DFT results

Ga3Cu2Ru (space group Cmmm, no. 65) by PBE → volumetric mass density 7.44 g/cc, E_hull (compound itself excluded from the hull) 75 meV atom⁻¹, atomisation energy per atom 3.79 eV per atom, Fermi-level density of states 0.37 per eV per atom
arsenic(III) selenide (space group C2, no. 5) by r2SCAN+rVV10 → volumetric mass density 4.82 g/cc, atomisation energy per atom 2.97 eV per atom [lab value: As2Se3 (amorphous): density = 4.6 g/cm³; As2Se3 (phase not stated): cohesive energy = 2.93 eV per atom (heats of formation)]
NbSeS (space group Cm) by r2SCAN → volumetric mass density 5.18 g/cc, E_hull (compound itself excluded from the hull) 40 meV atom⁻¹, atomisation energy per atom 5.04 eV per atom, Fermi-level density of states 0.37 per eV per atom
NaAsTe2 (space group C2/c, no. 15) by r2SCAN → volumetric mass density 4.63 g/cc, E_hull (compound itself excluded from the hull) 19 meV atom⁻¹, atomisation energy per atom 2.56 eV per atom
CaBiBr2 (space group R-3m) by rev-vdW-DF2 → volumetric mass density 4.89 g/cc, E_hull (compound itself excluded from the hull) 39 meV atom⁻¹
InGeBr3 (space group R-3, no. 148) by optB86b-vdW → volumetric mass density 4.30 g/cc, E_hull (compound itself excluded from the hull) 71 meV atom⁻¹
Na2B2F4H4 (space group Amm2, no. 38) by r2SCAN → volumetric mass density 1.85 g/cc, E_hull (compound itself excluded from the hull) 19 meV atom⁻¹, atomisation energy per atom 4.04 eV per atom
hexagonal germanium(II) selenide by r2SCAN+rVV10 → volumetric mass density 5.31 g/cc, E_hull (compound itself excluded from the hull) -17 meV atom⁻¹, atomisation energy per atom 3.62 eV per atom [lab value: GeSe (Pnma): cohesive energy = 642 kJ/mol (heats of formation); GeSe (orthorhombic, Pnma): density = 5.52 g/cm³]
Au3AgO6 (space group I4_1/a, no. 88) by r2SCAN+rVV10 → volumetric mass density 10.14 g/cc, E_hull (compound itself excluded from the hull) 104 meV atom⁻¹, atomisation energy per atom 3.27 eV per atom
D8m pentatungsten trisilicide by r2SCAN → volumetric mass density 14.58 g/cc, E_hull (compound itself excluded from the hull) 20 meV atom⁻¹, atomisation energy per atom 6.89 eV per atom, Fermi-level density of states 0.46 per eV per atom [lab value: density = 14.56 g/cm³ (W5Si3-type, D8m, X-ray)]
Ta2Ti3Sb (space group P4/mmm, no. 123) by r2SCAN → volumetric mass density 9.69 g/cc, atomisation energy per atom 5.61 eV per atom, Fermi-level density of states 1.038 per eV per atom
RbLiHfTe3 (space group Cmcm) by r2SCAN → volumetric mass density 5.70 g/cc, E_hull (compound itself excluded from the hull) 14 meV atom⁻¹, atomisation energy per atom 3.73 eV per atom
LaICl2 (space group P2_1/m, no. 11) by r2SCAN+rVV10 → volumetric mass density 4.73 g/cc, E_hull (compound itself excluded from the hull) -8 meV atom⁻¹, atomisation energy per atom 4.59 eV per atom
La3Au3Sb4 (space group I-43d) by r2SCAN+rVV10 → volumetric mass density 9.47 g/cc, E_hull (compound itself excluded from the hull) -71 meV atom⁻¹, atomisation energy per atom 4.62 eV per atom
CoBaNaH6 (space group F-43m, no. 216) by r2SCAN → volumetric mass density 3.44 g/cc, E_hull (compound itself excluded from the hull) -26 meV atom⁻¹, atomisation energy per atom 2.88 eV per atom
ThB2C2 (space group P4/mbm, no. 127) by r2SCAN → volumetric mass density 8.28 g/cc, E_hull (compound itself excluded from the hull) 21 meV atom⁻¹, atomisation energy per atom 7.16 eV per atom, Fermi-level density of states 0.22 per eV per atom